Computed values

| Compound | Theory | Result |
|---|---|---|
| adsorbed Ni(PF3) on Si-terminated NiSi2(111) | rev-vdW-DF2 | shortest Ni-Si distance (adsorbate Ni, surface Si) 2.31 Å; shortest bond from adsorbate Ni to surface Ni 2.64 Å; nickel–phosphorus bond length in the adsorbate 2.09 Å; fluorine–phosphorus bond length in the adsorbate 1.58 Å |
| NiCl adsorbed on Ni-terminated δ-Ni2Si(100) (axes b < a < c) | rev-vdW-DF2 | shortest Ni-Si distance (adsorbate Ni, surface Si) 2.25 Å; shortest bond from adsorbate Ni to surface Ni 2.45 Å; shortest Cl-Ni distance (adsorbate Cl, surface Ni) 2.43 Å; nickel–chlorine bond length in the adsorbate 2.21 Å |
| Ni(CH2CHCH2) adsorbed on Ni/Si-terminated NiSi(010) (axes b < a < c) | rev-vdW-DF2 | shortest Ni-Si distance (adsorbate Ni, surface Si) 2.19 Å; shortest bond from adsorbate Ni to surface Ni 2.44 Å; shortest C-Si distance (adsorbate C, surface Si) 1.93 Å; maximum Ni-C bond length within the adsorbate 2.16 Å; maximum C-H bond length within the adsorbate 1.10 Å; largest C-C bond length inside the adsorbate 1.50 Å |